Calculated properties

cubic ordered IrAl0.5Ga0.5 (Fm-3m, No. 225), on the lattice of Ir2ZnGa by r²SCAN → near-Fermi-level density of states (DOS, window half-width ≈ 0.2 eV) 0.383 states/eV per atom, average electron speed at the Fermi level 3.736 10⁵ m/s, direction-averaged Drude plasma frequency 4.536 eV, ρ × λ (directional average) 21.09 10⁻¹⁶ Ω m²
tetragonal intermetallic Nb7Au (P4/mmm, No. 123) by optPBE-vdW → near-Fermi-level density of states (DOS, window half-width ≈ 0.2 eV) 0.927 states/eV per atom, modulus of rigidity (Hill average) 41.60 GPa, Young's modulus E in the Hill approximation 115.6 GPa, elastic constant C11 236.9 GPa, elastic constant C12 142.7 GPa, elastic constant C13 136.8 GPa
monoclinic intermetallic Nb4Cu (C2/m, No. 12) by r²SCAN → near-Fermi-level density of states (DOS, window half-width ≈ 0.2 eV) 0.959 states/eV per atom
Cr3Si-type Mo3Sn by LDA → near-Fermi-level density of states (DOS, window half-width ≈ 0.2 eV) 0.587 states/eV per atom
orthorhombic intermetallic Y2PtAu (Amm2, No. 38) by r²SCAN → near-Fermi-level density of states (DOS, window half-width ≈ 0.2 eV) 0.608 states/eV per atom, average electron speed at the Fermi level 4.594 10⁵ m/s, direction-averaged Drude plasma frequency 4.226 eV, ρ × λ (directional average) 15.80 10⁻¹⁶ Ω m²
VPtNi (P-6m2) by LDA → near-Fermi-level density of states (DOS, window half-width ≈ 0.2 eV) 0.727 states/eV per atom, average electron speed at the Fermi level 4.140 10⁵ m/s
B2 MnPd (Pm-3m), +2.4% biaxial strain in the (001) plane, other dimensions held by SCAN (remark: not the ground state) → near-Fermi-level density of states (DOS, window half-width ≈ 0.2 eV) 0.482 states/eV per atom, near-E_F spin polarization -41.28 %, maximum local spin moment 4.192 Bohr magnetons; vs experimental value: unstrained MnPd (P4/mmm): ordered moment = 4.4 μB (for Mn, neutron diffraction)
tetragonal NbCrN (niobium chromium nitride) (P4/nmm, No. 129) by HISS → near-Fermi-level density of states (DOS, window half-width ≈ 0.2 eV) 0.276 states/eV per atom
tetragonal intermetallic ScRuZn2 (I4/mmm, No. 139) by revTPSS → near-Fermi-level density of states (DOS, window half-width ≈ 0.2 eV) 0.361 states/eV per atom, average electron speed at the Fermi level 6.105 10⁵ m/s
cubic intermetallic YScAl4 (F-43m, No. 216) by r²SCAN → near-Fermi-level density of states (DOS, window half-width ≈ 0.2 eV) 0.581 states/eV per atom, direction-averaged Drude plasma frequency 3.863 eV, ρ × λ (directional average) 15.83 10⁻¹⁶ Ω m²
tetragonal intermetallic NbRh2Cu (P4/mmm, No. 123), on the lattice of ZrRh2Cu by r²SCAN → near-Fermi-level density of states (DOS, window half-width ≈ 0.2 eV) 0.265 states/eV per atom, average electron speed at the Fermi level 4.819 10⁵ m/s, direction-averaged Drude plasma frequency 3.682 eV, unscreened plasma energy in the basal plane 3.787 eV, Drude plasma energy ħω_p along the c axis 3.462 eV, ρ × λ (directional average) 22.52 10⁻¹⁶ Ω m²
cubic intermetallic Ni3Rh (Pm-3m, No. 221) by r²SCAN+SOC → near-Fermi-level density of states (DOS, window half-width ≈ 0.2 eV) 1.240 states/eV per atom, maximum local spin moment 0.886 Bohr magnetons, maximum absolute local orbital moment 0.067 Bohr magnetons